DFT results

SCAN run on Y2CuPt (Fm-3m) finished: DOS within ~0.2 eV of E_F = 0.561 states/eV per atom, mean Fermi speed = 5.974 10⁵ m/s
PBEsol run on LaZr2Ni (P4/mmm) finished: lowest optical phonon frequency at Γ (imaginary shown as negative) = 58.61 1/cm
PBEsol run on Ti2MoC (C2/m) (remark: without LO-TO splitting) finished: ω_max(Γ) = 662 1/cm
r2SCAN run on sodium cobalt oxide (P4/nmm) (remark: not the ground state) finished: V/N = 12.6 Å³ per atom
MACE-MPA-0+D3(BJ) (machine-learned potential) run on ordered Mg0.4Zn0.6S0.2Te0.8 (R3m) finished: bulk modulus B_0 = 50 GPa
HSE06 run on WMoTaC3 (P-6), on the lattice of WMoCrC3 finished: lowest optical phonon frequency at Γ (imaginary shown as negative) = 193.1 1/cm
HSE06 run on ordered Na0.5Li1.5BeTe0.5S1.5 (Cm) finished: theoretical density = 2.572 g/cm3, average nearest-neighbor distance = 2.321 angstrom, cell parameter a = 12.05 angstrom, unit-cell edge length b = 5.509 angstrom, c lattice constant = 6.326 angstrom, angle β between the conventional lattice vectors a and c = 118.6 °
r2SCAN run on ordered Hg0.2Zn0.8S (I-4), under biaxial strain of +1.6% in the (001) plane finished: cell parameter a = 8.809 angstrom, c lattice constant = 5.389 angstrom, theoretical density = 4.943 g/cm3, average nearest-neighbor distance = 2.366 angstrom, minimum first-shell distance around Zn = 2.344 angstrom, longest Zn bond length in the first coordination shell = 2.356 angstrom
rev-vdW-DF2 run on AgPdCuSn (I-4m2) finished: DOS within ~0.2 eV of E_F = 0.400 states/eV per atom, mean Fermi speed = 8.119 10⁵ m/s
PBEsol run on V5Ni (Cmmm), fixed V5Pt cell finished: lowest optical phonon frequency at Γ (imaginary shown as negative) = 132.7 1/cm
MACE-MPA-0 (machine-learned potential) run on Ti2Si3C5 (P3m1) finished: G_VRH = 82.65 GPa, isotropic Young's modulus in the Voigt–Reuss–Hill (VRH) scheme = 215.0 GPa, elastic tensor component C11 = 329.9 GPa, elastic tensor component C12 = 134.7 GPa, elastic tensor component C13 = 116.2 GPa, elastic tensor component C33 = 247.0 GPa
r²SCAN+D3(BJ) run on AgCu2AsTe4 (I-42m), (001) in-plane biaxial strain of +1.6%, no out-of-plane cell relaxation finished: theoretical VBM–CBM gap = 0.00 eV